First-principles data

| Formula | Space group | Theory | Adsorption energy of CO by a learned potential, on a structure that it relaxed and DFT didn't [eV] |
|---|---|---|---|
| Ni₂Cu₅Zn₄(3 1 2̄) | C2/m | learned potential, on a structure that it relaxed and DFT didn't | -1.30 |